First-principles data

[GFN1-xTB (tight binding)] Si2CGe (space group P3m1), B substitutional on C (site 2 of 2), B doping level: 25%: density of states within about 0.4 eV of the Fermi energy = 0.153 states/eV per atom
[r2SCAN] Pt5Rh3 (space group I4/mmm): density of states within about 0.4 eV of the Fermi energy = 1.542 states/eV per atom
[LDA] Ni3Al4 (space group P-1), neutral Ni-on-Al antisite defect (site 2 of 2), supercell of 35 atoms: density of states within about 0.4 eV of the Fermi energy = 0.554 states/eV per atom
[PBE] Mo2AlC MAX phase, neutral Al monovacancy, supercell of 32 atoms: density of states within about 0.4 eV of the Fermi energy = 0.558 states/eV per atom
[PBEsol] PdCd3 (space group Pm-3m), neutral Pd self-interstitial, supercell of 32 atoms: density of states within about 0.4 eV of the Fermi energy = 0.315 states/eV per atom
[r2SCAN] RuRhAl2 (space group P4/mmm) (remark: doubtful): density of states within about 0.4 eV of the Fermi energy = 0.355 states/eV per atom
[PBEsol] Zr2TaNbN4 (space group Pmm2), Sb substituting for Nb, 1 in 4: density of states within about 0.4 eV of the Fermi energy = 0.341 states/eV per atom
[AM05] PtSeTe (space group P3m1), neutral Te-on-Pt antisite defect, supercell of 27 atoms: density of states within about 0.4 eV of the Fermi energy = 0.382 states/eV per atom
[r2SCAN] InP3 (indium triphosphide) (space group R-3m), neutral P self-interstitial, supercell of 32 atoms: density of states within about 0.4 eV of the Fermi energy = 0.104 states/eV per atom
[LDA] ordered Si2.5Ge0.5C (space group I-42m): density of states within about 0.4 eV of the Fermi energy = 0.147 states/eV per atom, mixing enthalpy with respect to P-4m2 Ge3C and P-4m2 Si3C = -26.38 meV/atom
[r2SCAN+SOC] Si4C3Ge (space group P-4m2), neutral Si-on-Ge antisite defect, supercell of 32 atoms: density of states within about 0.4 eV of the Fermi energy = 0.138 states/eV per atom
[PBE] Ta5NbC6 (space group P2/m): density of states within about 0.4 eV of the Fermi energy = 0.317 states/eV per atom
[PBE] C54-titanium disilicide: density of states within about 0.4 eV of the Fermi energy = 0.369 states/eV per atom
[PBEsol] Pt3S2Se4 (space group C2/m) (remark: doubtful): density of states within about 0.4 eV of the Fermi energy = 0.223 states/eV per atom
[r2SCAN+rVV10] Al2AsN (space group P4/mmm) (remark: doubtful): density of states within about 0.4 eV of the Fermi energy = 0.112 states/eV per atom
[r2SCAN] Hf2TiNb3N6 (space group P3m1), neutral Ti vacancy, 48-atom cell: density of states within about 0.4 eV of the Fermi energy = 0.304 states/eV per atom